Zr-Nb compound ZrNb₂ (Fmmm); GGA-PBE; lowest optical phonon at the zone centre (negative if imaginary) 71.10 cm⁻¹
copper zinc sulfide CuZnS₂ (P3m1); GGA-PBE; lowest optical phonon at the zone centre (negative if imaginary) 63.28 cm⁻¹
V₂CO(112̄0) (R3̄m), 5.8 Å thick; DFT-LDA; surface energy 2.77 J/m2
alpha-cadmium(II) sulfate(1 0 0), 9.8 Å thick; GGA-PBE; ionization energy 7.45 eV
TiGeSi (Fdd2), (100) surface, 4.9 Å film; r²SCAN; density of states within about 0.4 eV of the Fermi level 0.474 states/eV per atom
hafnium zirconium titanium nitride HfZr₂TiN₄ (Cmmm); PET-MAD-S 1.6 (machine-learned potential); shear modulus (Hill average) 136.7 GPa; Young's modulus (Hill average) 339.3 GPa
InAl2P3 (P3m1), Ge substituting for Al (site 2 of 2), 1 in 8; GGA-PBEsol (remark: doubtful: the moment doesn't fit the electron count, so bands are partly filled on this k-mesh); net spin moment of the cell 0.778 μB; largest spin moment on one atom 0.077 μB
CdSnSiGeO₇ (P1); PBE+D3; calculated band gap 2.42 eV
BiSbSeTe₂, Si substituting for Sb in a sheet, on 1 of 4 sublattice sites; LAK; calculated widest gap near the Fermi level 0.247 eV; calculated gap between filled and empty levels 0.171 eV
rhombohedral chromic chloride (R3̄), atomically thin sheet, 2-layer stack; rev-vdW-DF2; net moment 0.75 μB/atom
iron nickel boride Fe₃NiB₂ (Fmm2), (1 1 0) slab, 3.6 Å thick; GGA-PBEsol; density of states within about 0.2 eV of the Fermi level 0.735 states/eV per atom; spin polarisation near the Fermi level -32.97 %; largest spin moment on one atom 2.493 μB
yttrium nickel borocarbide (I4/mmm), Cu substituting for Ni, doped with 25% copper; DFT-LDA; density of states within about 0.4 eV of the Fermi level 0.447 states/eV per atom
B2 ScRu(1 1 0) (Pm3̄m), 9.0 Å thick; GGA-PBE; density of states within about 0.2 eV of the Fermi level 0.969 states/eV per atom
CdZn6O7 (C2/m), N substituting for O (site 1 of 4), 7.14% N; r2SCAN+D3(BJ)-ATM (remark: doubtful: the moment doesn't fit the electron count, so bands are partly filled on this k-mesh); net spin moment of the cell 0.510 μB; largest spin moment on one atom 0.162 μB
Zr4PtPd3Si3Ge (Pm); HSE; calculated band gap 0.00 eV
Bi2O2S (I4/mmm), (101) surface, 3.6 Å film; PBE+D3(BJ); electron affinity 3.27 eV
orthorhombic molybdenum digermanide(0 0 1), 17.1 Å thick; PW91 (remark: doubtful: it includes the strain energy of another functional's geometry); surface energy 2.20 J/m2
TiRuV2O6 (R3); GGA-PBE; volume 10.3 Å³/atom
Ag2AlGaO4 (P2/m); WC; volume 11.6 Å³/atom
Co2FeSi (Fm-3m), (110) surface, 4.0 Å film; GGA-PBE; density of states within about 0.2 eV of the Fermi level 0.814 states/eV per atom; spin polarisation near the Fermi level -34.67 %; largest spin moment on one atom 2.921 μB
scandium indium nitride ScInN₂ (I4₁/amd), (0 0 1) slab, 9.1 Å thick; WC (remark: doubtful: it includes the strain energy of another functional's geometry); surface energy 1.09 J/m2
lanthanum copper antimonide LaCuSb₂ (P4/nmm), (1 0 0) slab, 4.4 Å thick; PBE+D3 (remark: doubtful); density of states within about 0.2 eV of the Fermi level 0.405 states/eV per atom
zinc telluride; GGA-PBEsol; calculated band gap 1.26 eV; vs lab value: band gap = 2.25 eV (sphalerite, at Γ)
Ge₂SSe, atomically thin sheet; GGA-PBEsol; ionization energy 4.72 eV
ilmenite-type lithium metaniobate(0001) (R3̄), 4.6 Å thick; DFT-LDA; mean distance to the nearest neighbour 1.889 Å; distance between the film's outermost nuclei 3.077 Å; shortest distance between two atoms 1.886 Å
Co-Cu compound CoCu (P6̄m2), (112̄0) slab, 3.7 Å thick; PW91; work function 4.18 eV
thorium palladium hydride ThPd₂H₂ (P6/mmm), (112̄0) slab, 9.2 Å thick; GGA-PBEsol; work function 3.95 eV
PtPdGeSi(1 0 0) (Pmn2₁), 5.4 Å thick; r²SCAN; mean distance to the nearest neighbour 2.408 Å; distance between the film's outermost nuclei 3.585 Å; shortest distance between two atoms 2.359 Å
MnP-type ruthenium monophosphide(1 0 0), 8.2 Å thick; r²SCAN (remark: doubtful: it includes the strain energy of another functional's geometry); surface energy 2.33 J/m2
sodium lithium niobium oxide NaLiNb₂O₆ (R3), Pb substituting for Li, on 1 of 4 sublattice sites; RPBE (remark: doubtful: it includes the strain energy of another functional's geometry); substitution energy 2.92 eV
bismuth triselenide (Pnma), neutral F at an interstitial site, supercell of 40 atoms; PBE+D3(BJ); largest shift of a host atom 0.201 Å
titanium molybdenum nitride TiMoN₂ (P3̄m1), (101̄0) slab, 7.3 Å thick; DFT-LDA; work function 4.54 eV